Simulation summary

Compound & System & Functional & Remark & Core-level O 1s binding energy (from the vacuum level of the adsorbate-free surface, calibrated to one measured line) [eV] & Core-level O 1s binding-energy shift (relative to the substrate's own line) [eV] \\
\hline
hydroxylated α-cristobalite SiO$_{2}$(101) (single silanols, 4.9 OH/nm²) & surface O atom (bonded to Si, and to Hf of the adsorbate; 0.3 Å below the adsorbate-free surface's top heavy atom) beside the adsorbed product of the step O-Hf(NEt2)3* → O-HfH(NEt2)2* + EtN=CHMe (earlier: Hf(NEt2)4 binds at O-H and loses NEt2 as HNEt2), θ = 0.61 nm⁻² & HSE06 ΔSCF on r2SCAN+rVV10 geometries & its lab check passed, but had no case like this; the product may have lower forms & 536.46 & -1.49 \\